First-principles data

crystal	space group	theory	result
Na2MnP	Cmcm	r²SCAN	formation energy -0.34 eV per atom
MnCuSb	P4/nmm	PBE	net magnetic moment 0.00 μB per atom
KYThTe4	P2_1/m	HSE06	calculated least direct gap 2.04 eV
monoclinic YNbO4	-	r²SCAN	bulk modulus 151 GPa
NaIO4	P21/c	HSE06	calculated least direct gap 2.92 eV
Nd2NiPtO6	P2_1/c	r2SCAN+U	formation energy -2.43 eV per atom
YRe2Os2B4	P-4	PBE	volume 12.8 Å³ per atom
V4Ni5Sb5	I-4	r2SCAN+rVV10	density 7.51 g/cm³; energy above competing phases 40 meV/atom; cohesive energy 4.40 eV/atom; states at Fermi level 0.62 per eV per atom
TiV4C4	I4/m	the learned potential PET-OMATPES, at its own relaxed structure and not DFT's	volume in a learned potential, at its own relaxed structure 10.17 Å³ per atom; formation energy in a learned potential, at its own relaxed structures -0.681 eV per atom; energy above rivals in a learned potential, at its own relaxed structures 12 meV per atom
WOs3B	P63/mmc	r²SCAN	formation energy 0.10 eV per atom
BaZnSi	I41md	PBE	formation energy -0.32 eV per atom
Mn2(OH)3I	P2_1/m	r2SCAN+rVV10	net magnetic moment 0.00 μB per atom